SnSi4C5 [#44] was studied in DFT-LDA, where its effective mass of electrons equals 0.30 m_0.
Cd2GeS4 [I-4] was studied in DFT (PBEsol), where its effective mass of electrons equals 0.19 m_0.
Nb2BaO6 [#123] was studied in DFT (PBEsol) (remark: doubtful), where its effective mass of electrons equals 0.38 m_0.
Within HLE17, Pb2AlTaO6 [Fm-3m] is found to have an effective mass of electrons of 0.74 m_0.